DFT results

Formula; Case; Theory; Remark; Most stable charge state over the full EF range of the a-HfO2 bandgap [e]
regular O atom (as a self-trapping site) near the interface of amorphous HfO2 on amorphous SiO2; 0.6 Å from interface 2 in a-HfO2, coordinated by 1 Hf and 1 Si; TASK; "one site in one model; shallow levels aren't counted"; 0.00